Computed values

Q: What does r²SCAN give for K$_6$Br$_5$F (space group C2/m)?
A: The r2SCAN gap without the coupling is 5.02 eV.

Task: estimate the r²SCAN result for Sr$_6$N$_2$Te$_3$ (space group R$\bar{3}$c).
Answer: r2SCAN gap without the coupling 2.13 eV

Task: estimate the r²SCAN result for Sr(BF$_4$)F (space group C2/c).
Answer: r2SCAN gap without the coupling 6.84 eV

Q: What does r²SCAN give for PbSn$_3$Br$_8$ (space group R$\bar{3}$m)?
A: The r2SCAN gap without the coupling is 2.28 eV.

Task: estimate the r²SCAN result for Sc$_2$(CO$_3$)$_3$ (space group I2$_1$3).
Answer: r2SCAN gap without the coupling 5.17 eV

Task: estimate the r²SCAN result for C$_{10}$H$_{12}$N$_2$O$_3$S (space group P$\bar{1}$).
Answer: r2SCAN gap without the coupling 2.09 eV

Task: estimate the r²SCAN result for CsSi (space group P$\bar{4}$3n).
Answer: r2SCAN gap without the coupling 1.89 eV

Q: What does r²SCAN give for LaCeN$_2$I (space group P2$_1$/m)?
A: The r2SCAN gap without the coupling is 1.52 eV.

Q: What does r²SCAN give for cubic KNbO$_3$?
A: The r2SCAN gap without the coupling is 1.94 eV.

Task: estimate the r²SCAN result for Li2PbCl4 (space group I-42d).
Answer: r2SCAN gap without the coupling 3.76 eV

Q: What does r²SCAN give for Lu$_2$O$_2$(CO$_3$) (space group Cmcm)?
A: The r2SCAN gap without the coupling is 4.99 eV.

Q: What does r²SCAN give for C3H10N2O2 (space group Pna21)?
A: The r2SCAN gap without the coupling is 5.31 eV.

Q: What does r²SCAN give for KFe(CO)$_3$(CN)$_3$ (space group R$\bar{3}$)?
A: The r2SCAN gap without the coupling is 4.73 eV.

Task: estimate the r²SCAN result for BeC4O4·4H2O (space group Cmcm).
Answer: r2SCAN gap without the coupling 3.46 eV

Task: estimate the r²SCAN result for Ba$_3$O$_2$Cl$_2$ (space group C2/m).
Answer: r2SCAN gap without the coupling 3.04 eV

Q: What does r²SCAN give for C$_{18}$H$_{22}$Br$_4$Hg$_2$S$_2$ (space group P$\bar{1}$)?
A: The r2SCAN gap without the coupling is 3.17 eV.

Task: estimate the r²SCAN result for Cs$_2$RbCo(CN)$_6$ (space group P2$_1$/c).
Answer: r2SCAN gap without the coupling 4.90 eV

Q: What does r²SCAN give for AlCl3 (space group C2/m)?
A: The r2SCAN gap without the coupling is 5.81 eV.

Q: What does r²SCAN give for Ba2BiSbO6 (space group C2/m)?
A: The r2SCAN gap without the coupling is 2.28 eV.

Q: What does r²SCAN give for KSbO3 (space group Fd-3m)?
A: The r2SCAN gap without the coupling is 2.14 eV.

Task: estimate the r²SCAN result for RbCdInCl$_6$ (space group P312).
Answer: r2SCAN gap without the coupling 4.29 eV

Task: estimate the r²SCAN result for Cs2Sn2ICl5 (space group Amm2).
Answer: r2SCAN gap without the coupling 1.24 eV

Task: estimate the r²SCAN result for Ba$_2$NBr (space group R3m).
Answer: r2SCAN gap without the coupling 1.62 eV

Task: estimate the r²SCAN result for Sr$_2$Al$_2$GeO$_7$ (space group P2$_1$).
Answer: r2SCAN gap without the coupling 4.32 eV

Q: What does r²SCAN give for C20H15Br2NO (space group P-1)?
A: The r2SCAN gap without the coupling is 2.53 eV.

Task: estimate the r²SCAN result for Sr2BiScO6 (space group Fm-3m).
Answer: r2SCAN gap without the coupling 2.75 eV

Q: What does r²SCAN give for AgIn(HPO$_4$)$_2$ (space group P2$_1$/c)?
A: The r2SCAN gap without the coupling is 3.05 eV.

Task: estimate the r²SCAN result for Na$_3$H$_2$At (space group I4/mmm).
Answer: r2SCAN gap without the coupling 3.84 eV

Task: estimate the r²SCAN result for HfCoAs (space group F-43m).
Answer: r2SCAN gap without the coupling 1.47 eV

Q: What does r²SCAN give for Cs$_3$Rb$_2$AtO$_6$ (space group C2/m)?
A: The r2SCAN gap without the coupling is 1.58 eV.

Q: What does r²SCAN give for Mg2SnSe4 (space group Pnma)?
A: The r2SCAN gap without the coupling is 1.88 eV.

Q: What does r²SCAN give for Sr$_2$ScO$_3$Cl (space group P4/nmm)?
A: The r2SCAN gap without the coupling is 4.61 eV.